{"compound": "rutile tin(IV) oxide", "space_group": "P4_2/mnm", "system": "niobium–aluminum defect pair (Nb_Sn–Al_Sn), charge +1, spin 1/2, about Cs symmetry, nucleus: Sn with 6 O at 2.05 to 2.10 Å, 4.63 Å from the atom with the most spin, mean of 2 alike", "method": "r2SCAN on HSE06 geometries", "remark": "the isotropic part lacks core polarization", "isotropic ¹¹⁹Sn hyperfine coupling a [MHz]": 51.7, "axial ¹¹⁹Sn hyperfine coupling b (A∥ = a + 2b) [MHz]": -0.81}